DFT results

Formula  Theory  Remark  Minimum activation energy for surface diffusion by hopping [eV]
single Mo adatom on the Cu(111) surface alloy with 25 at.% Ga in the outermost layer  r2SCAN+rVV10  not checked against measurements; the added element's arrangement is assumed  0.104
a single Ru adatom on Ru(0001), with a full layer of H in fcc hollows  rev-vdW-DF2  the same calculation in r2SCAN+rVV10 missed its lab check on barriers; the adatom is metastable, as it's lower once it enters or rearranges the surface; it has partly or wholly broken a bond of the surface; functionals disagree on its spin  0.459